Simulation summary

When Nb incorporated on the Ga sublattice in zinc blende GaAs (space group F-43m, No. 216) (lowest-energy configuration for each charge state) is calculated with HSE, the relaxation volume in charge state +1 with the Fermi level at the valence band maximum is 9.0 Å³, the ΔV_rel (q = +1, EF = EC) is 27.7 Å³, the lower bound over defect orientations of the formation energy change per unit tensile biaxial strain in the (001) plane, charge +1, Fermi level at VBM is -56 meV/%, the upper bound over defect orientations of the formation energy change per unit tensile biaxial strain in the (001) plane, charge +1, Fermi level at VBM is -27 meV/%, the strain derivative of the defect formation energy for uniaxial stress along [110] (tensile strain positive), charge state +1, EF at the VBM, minimum over defect orientations is -28 meV/% and the upper limit over orientations of the formation energy vs. tensile strain slope, uniaxial stress along [110], charge +1, Fermi energy at the valence band edge is -13 meV/%.
We ran DD-r2SCAN on Si incorporated on the Hf sublattice complexed with Al incorporated on the Hf sublattice in monoclinic HfO2 (space group P21/c, No. 14) (lowest-energy configuration for each charge state) (remark: not checked against measurements) and found that its relaxation volume in charge state -1 with the Fermi level at the valence band maximum is -3.5 Å³, its ΔV_rel (q = -1, EF = EC) is -4.8 Å³, its ∂E^f/∂ε_biax, (001) plane, tensile ε > 0, q = -1, EF = VBM is 320 meV/% and its rate of change of formation energy with axial tensile strain, stress applied along [100] only, charge -1, electron chemical potential at the valence band maximum is 63 meV/%.
We ran r²SCAN on C migration by the interstitial mechanism in NiSi (space group Pnma) (at the highest saddle for diffusion along [100], C next to 2 Ni and 4 Si) (remark: rough, from a coarse k-mesh) and found that its Ω_rel is 10.4 Å³.
When Cr incorporated on the Ge sublattice in rutile GeO2 (space group P42/mnm, No. 136) (lowest-energy configuration for each charge state) is calculated with HSE (remark: not checked against measurements), the relaxation volume ΔV_rel of the 0 charge state is 0.0 Å³.
We ran r²SCAN on Cl on Si's site near Si on Ti's site in orthorhombic titanium silicide TiSi2 (space group Fddd, No. 70) (a < b < c axis setting) and found that its point-defect relaxation volume from a 192-site supercell calculation is 7.5 Å³, its shortest defect–Ti distance is 2.43 Å and its Bader net charge of the chlorine atom forming the defect is -0.78 e.
When interstitial N next to a vacancy of Al in Al2Ti (space group Cmmm) (vacancy on the 2d Al site, in a hole beside the vacant site, with the a axis shorter than b) is calculated with r²SCAN, the point-defect relaxation volume from a 216-site supercell calculation is 1.1 Å³, the shortest defect–Al distance is 1.93 Å, the d(N–vac) is 2.10 Å and the Bader net charge of the nitrogen atom forming the defect is -2.48 e.
We ran DD-r2SCAN on an O vacancy complexed with Mg incorporated on the Al sublattice in θ-Al2O3 (lowest-energy configuration for each charge state) (remark: not checked against measurements) and found that its relaxation volume in charge state +1 with the Fermi level at the valence band maximum is 4.9 Å³, its ΔV_rel (q = +1, EF = EC) is 12.2 Å³, its ∂E^f/∂ε_biax, (001) plane, tensile ε > 0, q = +1, EF = VBM is -18 meV/% and its rate of change of formation energy with axial tensile strain, stress applied along [100] only, charge +1, electron chemical potential at the valence band maximum is 4 meV/%.
We ran HSE on Tc incorporated on the Ga sublattice in zinc blende GaP (lowest-energy configuration for each charge state) (remark: not checked against measurements) and found that its relaxation volume in charge state +1 with the Fermi level at the valence band maximum is -0.2 Å³, its ΔV_rel (q = +1, EF = EC) is -3.4 Å³, its ∂E^f/∂ε_biax, (001) plane, tensile ε > 0, q = +1, EF = VBM is 1 meV/% and its rate of change of formation energy with axial tensile strain, stress applied along [110] only, charge +1, electron chemical potential at the valence band maximum is 1 meV/%.